ZnMo2O4 in Fd-3m, no. 227 | r2SCAN+U | vibrational contribution to the free energy at 50 K: 65 meV/atom | vibrational contribution to the free energy at 100 K: 64 meV/atom | vibrational contribution to the free energy at 200 K: 55 meV/atom | vibrational contribution to the free energy at 298 K: 39 meV/atom | vibrational contribution to the free energy at 600 K: -46 meV/atom | vibrational contribution to the free energy at 1000 K: -214 meV/atom
CdZnSi2P4 in I-4 | DFT-r2SCAN | vibrational contribution to the free energy at 50 K: 51 meV/atom | vibrational contribution to the free energy at 100 K: 48 meV/atom | vibrational contribution to the free energy at 200 K: 36 meV/atom | vibrational contribution to the free energy at 298 K: 15 meV/atom | vibrational contribution to the free energy at 600 K: -90 meV/atom | vibrational contribution to the free energy at 1000 K: -285 meV/atom
CaAl2SiN4 in Pmn21 | DFT-r2SCAN | vibrational contribution to the free energy at 50 K: 93 meV/atom | vibrational contribution to the free energy at 100 K: 92 meV/atom | vibrational contribution to the free energy at 200 K: 88 meV/atom | vibrational contribution to the free energy at 298 K: 79 meV/atom | vibrational contribution to the free energy at 600 K: 19 meV/atom | vibrational contribution to the free energy at 1000 K: -112 meV/atom
Bi2Te2S in R3m | r2SCAN+rVV10 | vibrational contribution to the free energy at 50 K: 17 meV/atom | vibrational contribution to the free energy at 100 K: 9 meV/atom | vibrational contribution to the free energy at 200 K: -22 meV/atom | vibrational contribution to the free energy at 298 K: -65 meV/atom | vibrational contribution to the free energy at 600 K: -241 meV/atom | vibrational contribution to the free energy at 1000 K: -534 meV/atom